Computed values

DFT-r2SCAN run on Ag1 In3 Mg2 (space group Pmm2, No. 25) finished: shortest Ag–In bond length = 2.81 Å, shortest Mg–Ag bond length = 2.99 Å, nearest-neighbour spacing d(In–In) = 3.03 Å, nearest-neighbour spacing d(Mg–Mg) = 3.11 Å
DFT-r2SCAN run on Au1 Nb6 Ru1 (space group Pm-3, No. 200) finished: intraband plasma frequency = 3.04 eV, rms Fermi velocity ⟨v_F²⟩^(1/2) = 3.15 ×10⁵ m/s, bulk resistivity × electron mean free path = 18.2 ×10⁻¹⁶ Ω m²